Computed values

With r²SCAN+SOC, we obtain for neutral H in an interstitial position in Pd3Sn (I4/mmm, no. 139) (32-atom simulation cell, Pd-rich chemical potentials) (remark: doubtful: it includes the strain energy of another functional's geometry) an E_form of 0.49 eV.
Calculations on a neutral Co monovacancy in HfVCo4 (F-43m, no. 216) (24-atom supercell, referenced to the pure elements) with DFT-r2SCAN (remark: doubtful) yield an E_form of 1.94 eV.
Calculations on a neutral S monovacancy (next to 3 Cd and 1 Zn) in CdZn5S2Se4 (P3m1, no. 156) (36-atom supercell, referenced to the pure elements) with DFT-HSE06 yield an E_form of 2.69 eV.
With DFT (LDA), we obtain for a neutral Al monovacancy (site 1 of 4) in AgAl7 (P4/mmm, no. 123) (32-atom simulation cell, Al-rich chemical potentials) (remark: doubtful: it includes the strain energy of another functional's geometry) an E_form of 0.76 eV.
Calculations on a neutral O monovacancy (site 7 of 8) in Cd3Ga2GeO8 (Cm, no. 8) (28-atom supercell, referenced to the pure elements) with DFT-HSE06 (remark: doubtful: it includes the strain energy of another functional's geometry) yield an E_form of 4.52 eV.
With SevenNet-l3i5 (machine-learned potential), we obtain for a neutral Zn-on-Cd antisite (site 1 of 2) in MgCd2Zn3S6 (Cm) (36-atom cell, from the pure elements) an E_form of -0.39 eV.
Calculations on a neutral C-on-Al antisite (site 1 of 2) in Hf4Nb2Al3C3 (C2/c) (24-atom cell, from the pure elements) with optB88-vdW (remark: doubtful: it includes the strain energy of another functional's geometry) yield an E_form of 2.87 eV.
With DFT-HSE06, we obtain for a neutral Ti monovacancy (site 1 of 2) in ZrTi4Fe5 (P4/mmm, no. 123) (40-atom supercell, referenced to the pure elements) (remark: doubtful: it includes the strain energy of another functional's geometry) an E_form of 5.15 eV.
Calculations on neutral N in an interstitial position in TiIr2In (P4/mmm, no. 123) (32-atom supercell, referenced to the pure elements) with DFT (LDA) (remark: doubtful: it includes the strain energy of another functional's geometry) yield an E_form of -1.32 eV.
With PET-MAD-S 1.6 (machine-learned potential), we obtain for neutral Al on the Pt site (8-fold site) in Y2TiPt3Al4 (P-4m2, no. 115) (30-atom supercell, referenced to the pure elements) an E_form of 1.57 eV.
With DFT-r2SCAN, we obtain for neutral In on the Al site (next to 11 Al and 1 In) in InAl8 (I4/mmm, no. 139) (27-atom simulation cell, Al-rich chemical potentials) an E_form of 0.00 eV.
With TM, we obtain for a neutral Li monovacancy (site 3 of 3) in Li2TaO3 (C2/m, no. 12) (36-atom supercell, referenced to the pure elements) (remark: doubtful: it includes the strain energy of another functional's geometry) an E_form of 1.91 eV.
Calculations on a neutral Zr vacancy (12-fold site) in Zr4O (Pm-3m) (40-atom cell, O-rich) with AM05 (remark: doubtful: it includes the strain energy of another functional's geometry) yield an E_form of 1.60 eV.
With DFT-r2SCAN, we obtain for neutral Fe on the Ge site in Mn4FeGe3 (P-31m, no. 162) (32-atom supercell, referenced to the pure elements) an E_form of 0.67 eV.
With DFT-r2SCAN, we obtain for a neutral Ge monovacancy (site 3 of 3) in Sn2Si6C5Ge3 (Pm, no. 6) (32-atom supercell, referenced to the pure elements) an E_form of 1.01 eV.
Calculations on a neutral Pb interstitial in CaPb4S5 (I4/m) (30-atom cell, from the pure elements) with DFT-PBEsol yield an E_form of 3.17 eV.
With PET-OMat-S (machine-learned potential), we obtain for a neutral Se monovacancy (site 3 of 4) in Cd5ZnSe4Te2 (Cm, no. 8) (36-atom supercell, referenced to the pure elements) an E_form of 2.67 eV.
Calculations on a neutral Ga monovacancy (site 1 of 4) in GeGa4Se7 (Pc, no. 7) (48-atom supercell, referenced to the pure elements) with DFT (LDA) (remark: doubtful: it includes the strain energy of another functional's geometry) yield an E_form of 3.15 eV.
Calculations on a neutral Pd monovacancy in Zr4CoPd (P4/mcc, no. 124) (24-atom supercell, referenced to the pure elements) with DFT-r2SCAN yield an E_form of 2.50 eV.
Calculations on neutral H in an interstitial position in PbCd5S2Se4 (Cm, no. 8) (36-atom supercell, referenced to the pure elements) with MACE-MPA-0 (machine-learned potential) yield an E_form of 0.53 eV.
Calculations on a neutral Zr monovacancy in ZrTiSb2 (P2_1, no. 4) (32-atom supercell, referenced to the pure elements) with r²SCAN+SOC (remark: doubtful: it includes the strain energy of another functional's geometry) yield an E_form of 2.60 eV.
With DFT-r2SCAN, we obtain for a neutral Ti monovacancy (8-fold site) in Ti3Mo2Ni (P4/mmm, no. 123) (24-atom supercell, referenced to the pure elements) an E_form of 3.94 eV.
Calculations on a neutral Ni monovacancy in LaNiGa (P6_3/mmc, no. 194) (24-atom supercell, referenced to the pure elements) with WC (remark: doubtful: it includes the strain energy of another functional's geometry) yield an E_form of 1.18 eV.
Calculations on a neutral Al monovacancy (next to 8 Al, 2 Rh and 2 Ti) in TiRh2Al8 (Immm, no. 71) (33-atom supercell, referenced to the pure elements) with DFT-PBEsol yield an E_form of 1.77 eV.